First-principles data

MoW$_2$TaP$_4$ [#38]
functional: PET-OMat-S (machine-learned potential)
remark: without LO-TO splitting
highest Γ-point phonon frequency: 430 cm^-1